Simulation summary

B and Gd co-doped wurtzite AlN (12.5% and 12.5% of cation sites, respectively), unstressed single-domain crystal, disorder represented by a single Al₃₆B₆Gd₆N₄₈ quasirandom cell by HSE06 (remark: not checked against measurements) → C11 287 GPa, C12 123 GPa, C13 120 GPa, C33 286 GPa, C44 86 GPa
polar orthorhombic (Pca21) ZrO2 with La on 6.25% of the cation sites and compensating vacancies on 1.56% of the O sites, (111) film at -3% biaxial strain, one quasi-random Zr30La2O63 cell, single domain, axis 1 the long one and 3 along the polarization as counted from fluorite by r2SCAN+rVV10 (remark: not checked against measurements) → C11 385 GPa, C22 366 GPa, C33 373 GPa, C23 128 GPa, C13 142 GPa, C12 167 GPa
polar orthorhombic (Pca21) Hf0.5Zr0.5O2 with Sr on 3.12% of the cation sites and compensating vacancies on 1.56% of the O sites, (111) film at +2% biaxial strain, one quasi-random Zr16Hf15SrO63 cell, single domain, axis 1 the long one and 3 along the polarization as counted from fluorite by r²SCAN (remark: not checked against measurements) → C11 262 GPa, C22 359 GPa, C33 361 GPa, C23 109 GPa, C13 69 GPa, C12 95 GPa
cation-deficient wurtzite Al₀.₇₅Sc₀.₂₅N with 2.08% of cation sites vacant to compensate Hf on 6.25% of cation sites, (0001) film, εxx = εyy = -2%, single SQS cell (Al₃₂Sc₁₂Hf₃N₄₈), single ferroelectric domain by PBEsol (remark: not checked against measurements) → C11 302 GPa, C12 164 GPa, C13 129 GPa, C33 221 GPa, C44 86 GPa
w-AlN:B with B at 20.8% of cation sites, unstressed single-domain crystal, disorder represented by a single Al₃₈B₁₀N₄₈ quasirandom cell by HSE06 (remark: not checked against measurements) → C11 449 GPa, C12 152 GPa, C13 125 GPa, C33 416 GPa, C44 138 GPa
polar orthorhombic (Pca21) ZrO2 with Fe on 18.8% of the cation sites and compensating vacancies on 4.69% of the O sites, stress-free, one quasi-random Zr26Fe6O61 cell, single domain, axis 1 the long one and 3 along the polarization as counted from fluorite by HSE06 (remark: not checked against measurements) → C11 229 GPa, C22 333 GPa, C33 330 GPa, C23 98 GPa, C13 51 GPa, C12 86 GPa
Hf₀.₇₅Zr₀.₂₅O₂:Sr (Pca2₁, 3.12% cation-site substitution, 1.56% of O sites vacant for charge balance), cell and ions relaxed to zero stress, single Hf₂₃Zr₈SrO₆₃ SQS cell, single-domain state, 1 along the long axis, 3 along P measured from the fluorite phase by LDA (remark: not checked against measurements) → C11 402 GPa, C22 385 GPa, C33 376 GPa, C23 129 GPa, C13 131 GPa, C12 163 GPa
polar orthorhombic (Pca21) Hf0.5Zr0.5O2 with Er on 12.5% of the cation sites and compensating vacancies on 3.12% of the O sites, stress-free, one quasi-random Hf14Zr14Er4O62 cell, single domain, axis 1 the long one and 3 along the polarization as counted from fluorite by r²SCAN (remark: not checked against measurements) → C11 326 GPa, C22 380 GPa, C33 384 GPa, C23 131 GPa, C13 108 GPa, C12 138 GPa
polar orthorhombic (Pca21) ZrO2 with Ga on 3.12% of the cation sites and F on 1.56% of the anion sites, stress-free, one quasi-random Zr31GaO63F cell, single domain, axis 1 the long one and 3 along the polarization as counted from fluorite by r²SCAN (remark: not checked against measurements) → C11 331 GPa, C22 378 GPa, C33 381 GPa, C23 125 GPa, C13 96 GPa, C12 124 GPa
HfO₂:Yb (Pca2₁, 18.8% cation-site substitution, 4.69% of O sites vacant for charge balance), cell and ions relaxed to zero stress, single Hf₂₆Yb₆O₆₁ SQS cell, single-domain state, 1 along the long axis, 3 along P measured from the fluorite phase by r²SCAN (remark: not checked against measurements; the polar phase is strongly distorted; a more distorted form of the stress-free polar phase is lower) → C11 332 GPa, C22 409 GPa, C33 400 GPa, C23 134 GPa, C13 103 GPa, C12 132 GPa
ZrO₂:Zn (Pca2₁, 3.12% cation-site substitution, 1.56% of O sites vacant for charge balance), single-domain (111) epitaxial film at +2% in-plane biaxial strain, single Zr₃₁ZnO₆₃ SQS, 1 ∥ long axis, 3 ∥ polarization defined relative to the fluorite phase by LDA (remark: not checked against measurements) → C11 303 GPa, C22 365 GPa, C33 368 GPa, C23 122 GPa, C13 95 GPa, C12 120 GPa
substoichiometric polar Pca2_1 HfO₂ with uncompensated oxygen vacancies occupying 3.12% of the O sublattice, fully relaxed (zero stress), Hf₃₂O₆₂ supercell, single ferroelectric domain, Voigt axes 1 ∥ long lattice vector and 3 ∥ P counted from fluorite by r2SCAN+rVV10 (remark: not checked against measurements) → C11 405 GPa, C22 403 GPa, C33 375 GPa, C23 127 GPa, C13 117 GPa, C12 157 GPa
In and Lu co-doped wurtzite AlN (8.33% and 8.33% of cation sites, respectively), unstressed single-domain crystal, disorder represented by a single Al₄₀In₄Lu₄N₄₈ quasirandom cell by r²SCAN (remark: not checked against measurements) → C11 348 GPa, C12 136 GPa, C13 111 GPa, C33 328 GPa, C44 103 GPa
Be and Si co-doped wurtzite GaN (16.7% and 16.7% of cation sites, respectively), unstressed single-domain crystal, disorder represented by a single Ga₃₂Be₈Si₈N₄₈ quasirandom cell by HSE06 (remark: not checked against measurements) → C11 367 GPa, C12 120 GPa, C13 95 GPa, C33 408 GPa, C44 110 GPa
wurtzite GaN with Hf on 6.25% of the cation sites and compensating vacancies on 2.08% of the cation sites, stress-free, one quasi-random Ga44Hf3N48 cell, single domain by r²SCAN (remark: not checked against measurements) → C11 328 GPa, C12 130 GPa, C13 97 GPa, C33 348 GPa, C44 89 GPa
Zn and Mo co-doped wurtzite AlN (12.5% and 4.17% of cation sites, respectively), unstressed single-domain crystal, disorder represented by a single Al₄₀Zn₆Mo₂N₄₈ quasirandom cell by LDA (remark: not checked against measurements; the gap is narrow, which makes responses unsure) → C11 355 GPa, C12 142 GPa, C13 115 GPa, C33 312 GPa, C44 98 GPa